DFT results

Formula, Space group, Case, Method, DOS within ~0.4 eV of E_F [states/eV per atom]
VTi3Si4, Pmmm, -, DFT (LDA), 0.645
Hf3TiAl2C2, P3m1, "Zr_{Ti}, 1 in 4", DFT-r2SCAN, 0.308